Computed values

According to r²SCAN+rVV10, AlN(10-10), with one NH2 on each top Al and one H on each top N, after replacing 4.3 NH2 per nm² by F (periodic surface cell, 0.93 nm² in area) has a total number of ruptured back bonds in the cell of 0.0.
According to r²SCAN+rVV10, initially bare amorphous HfO2, after adsorbing 2.5 HBr per nm² (1.20 nm² cell) (remark: a rebuilt layer, which a real surface needn't reach; one patch of a glass that a learned potential made) has a total number of ruptured back bonds in the cell of 1.
According to r²SCAN+rVV10, a rearranged form of bare β-Ga2O3(010), after replacing 7.3 O per nm² by S (periodic surface cell, 1.37 nm² in area) (remark: a rebuilt layer, which a real surface needn't reach) has a total number of ruptured back bonds in the cell of 3.
At the r²SCAN+rVV10 level, initially bare Ag(100), after adsorbing 6.0 Br per nm² (1.33 nm² cell) shows a total number of ruptured back bonds in the cell of 0.0.
According to r²SCAN+rVV10, Mo(110) with 7.2 Cl atoms per nm² coadsorbed with a pre-existing (2×1) half monolayer of O in three-fold hollow sites (periodic surface cell, 1.12 nm² in area) (remark: a rebuilt layer, which a real surface needn't reach) has a total number of ruptured back bonds in the cell of 6.
At the r²SCAN+rVV10 level, Pd(111) slab, initially bare, with H surface coverage of 22.9 atoms per square nanometre (periodic surface cell, 0.79 nm² in area) (remark: its electronic state is in doubt; r2SCAN+rVV10's magnetism here may be an artefact) shows a total number of ruptured back bonds in the cell of 0.0.
According to r²SCAN+rVV10, α-cristobalite SiO2(101) with 4.9 single silanols per nm², after replacing 2.5 OH per nm² by Cl (1.63 nm² cell) has a total number of ruptured back bonds in the cell of 0.0.
At the r²SCAN+rVV10 level, initially clean GaN(10$\bar{1}$0) with 6.1 adsorbed HF molecules per nm² (periodic surface cell, 0.99 nm² in area) shows a total number of ruptured back bonds in the cell of 0.0.
At the r²SCAN+rVV10 level, β-phase Si$_3$N$_4$(0001) with 6.0 nm⁻² OH and 6.0 nm⁻² NH, with 0.7 nm⁻² OH exchanged for Cl (periodic surface cell, 1.50 nm² in area) (remark: the starting surface has a lower form) shows a total number of ruptured back bonds in the cell of 0.0.
At the r²SCAN+rVV10 level, initially bare Al(100), after adsorbing 18.9 O per nm² (1.27 nm² cell) (remark: a rebuilt layer, which a real surface needn't reach) shows a total number of ruptured back bonds in the cell of 65.
According to r²SCAN+rVV10, TiN(111), with a full layer of O in the places of the next N, after adsorbing 6.5 F per nm² (periodic surface cell, 0.93 nm² in area) (remark: a rebuilt layer, which a real surface needn't reach) has a total number of ruptured back bonds in the cell of 9.
At the r²SCAN+rVV10 level, initially bare MgO(100) with 2.8 O per nm² removed and 2 Br put in place of each (periodic surface cell, 1.41 nm² in area) (remark: a rebuilt layer, which a real surface needn't reach) shows a total number of ruptured back bonds in the cell of 3.
At the r²SCAN+rVV10 level, initially clean rutile TiO$_2$(110) with 1.7 adsorbed HBr molecules per nm² (periodic surface cell, 1.15 nm² in area) (remark: sensitive to the slab's thickness) shows a total number of ruptured back bonds in the cell of 0.0.
According to r²SCAN+rVV10, O-covered diamond(100) at 1.0 O atoms/nm², starting from the clean (2×1) symmetric-dimer surface (periodic surface cell, 1.01 nm² in area) (remark: r2SCAN+rVV10's magnetism here may be an artefact) has a total number of ruptured back bonds in the cell of 0.0.
At the r²SCAN+rVV10 level, Ru(10$\bar{1}$0) slab, initially bare, with O surface coverage of 8.7 atoms per square nanometre (periodic surface cell, 0.92 nm² in area) (remark: r2SCAN+rVV10's magnetism here may be an artefact) shows a total number of ruptured back bonds in the cell of 0.0.
At the r²SCAN+rVV10 level, Cu(111) slab, initially bare, with F surface coverage of 27.3 atoms per square nanometre (periodic surface cell, 0.66 nm² in area) (remark: a rebuilt layer, which a real surface needn't reach) shows a total number of ruptured back bonds in the cell of 53.